Within transition-state theory on RPBE with PBEsol's prefactor, a single Ru adatom on Ru(0001) with a 3:1 Ru:Bi mixed surface layer (remark: not checked against measurements; the clean slab's structure differs between functionals; the added element's arrangement is assumed) is found to have a rate per path of hopping in the easiest direction (25 °C) of 1.3e-05 s⁻¹, a rate per path of hopping in the easiest direction (100 °C) of 0.041 s⁻¹, a rate per path of hopping in the easiest direction (250 °C) of 400 s⁻¹ and a rate per path of hopping in the easiest direction (400 °C) of 66000 s⁻¹.

Within transition-state theory on PBEsol with r2SCAN+rVV10's prefactor, a single Ru atom adsorbed on the Cu(110) surface at a biaxial tensile strain of 3% (remark: not checked against measurements; the adatom is metastable, as it's lower once it enters or rearranges the surface) is found to have a rate per path of hopping in the easiest direction (25 °C) of 390000 s⁻¹, a rate per path of hopping in the easiest direction (100 °C) of 9e+06 s⁻¹, a rate per path of hopping in the easiest direction (250 °C) of 3.2e+08 s⁻¹ and a rate per path of hopping in the easiest direction (400 °C) of 2.4e+09 s⁻¹.